## P-6m2 TaN(10-10) on F-43m CdS(100)
r²SCAN+rVV10 with HSE06 band edges results
remark: this method failed a lab check: a barrier's change between two metals on one substrate
electron barrier: 1.27 eV
hole barrier: 0.84 eV

## interface between TiPdGe and 4H-SiC (0001)
r²SCAN with HSE06 band edges results
remark: this method failed its lab check
electron barrier: 0.81 eV
hole barrier: 2.32 eV

## Sb (0001)/fluorite-type BaF2 (110)
r²SCAN+rVV10 with HSE06 band edges results
electron barrier: 4.79 eV

## cubic LaZn (100)/cubic GaAs (100) interface
r²SCAN+rVV10 with HSE06 band edges results
remark: this method failed a lab check: a barrier's change between two metals on one substrate
electron barrier: 0.61 eV
hole barrier: 0.70 eV